DFT results

r²SCAN+rVV10 gives the band of the O-H stretch of hydrogen-bonded OH bonded to Al and In (one mode per cell) at the reacting site after the step O-AlCl2* + H2O → O-AlCl(OH)* + HCl (earlier: AlCl3 monomer binds at O-H and loses Cl as HCl) on amorphous InGaZnO₄ with 6.9 OH/nm² (1.2 nm² per periodic cell) (remark: such values missed their lab check in r2SCAN+rVV10; one small patch, and a learned potential made the glass; noisy force constants; the product may have lower forms; rough for a hydrogen-bonded group) an anharmonic wavenumber (Morse estimate) of 3052 cm-1.

r²SCAN+rVV10 gives the band of the O-H stretch of weakly hydrogen-bonded OH bonded to Si (one mode per cell) at the reacting site after the step O-Ru(C5H5)(CO)2* + H2O → O-Ru(OH)(CO)2* + CpH (earlier: RuCpEt(CO)2 binds at O-H and loses Et as C2H6) on α-cristobalite SiO2(101) with 4.9 single silanols per nm² (1.6 nm² cell) (remark: such values missed their lab check in r2SCAN+rVV10; the product may have lower forms; rough for a hydrogen-bonded group) an anharmonic wavenumber (Morse estimate) of 3517 cm-1.

r²SCAN+rVV10 predicts that the band of the symmetric N-H stretch of weakly hydrogen-bonded NH2 bonded to two Hf (2 modes per cell) at the reacting site after the step N-H* + HfCl4 → N-HfCl3* + HCl on aminated monoclinic HfO2(001), with 3.8 bridging NH2 and 3.8 bridging OH per nm² (1.1 nm² cell) (remark: such values missed their lab check in r2SCAN+rVV10; the product may have lower forms; rough for a hydrogen-bonded group) has an anharmonic wavenumber (Morse estimate) of 3287 cm-1.

r²SCAN+rVV10 gives the band of the antisymmetric N-H stretch of weakly hydrogen-bonded NH2 bonded to Si (2 modes per cell) at the reacting site after the step N-H* + HfBr4 → N-HfBr3* + HBr on β-Si₃N₄(0001) (NH₂: 6.0 nm⁻², NH: 6.0 nm⁻²) (1.5 nm² per periodic cell) (remark: such values missed their lab check in r2SCAN+rVV10; the product may have lower forms; rough for a hydrogen-bonded group) an anharmonic wavenumber (Morse estimate) of 3416 cm-1.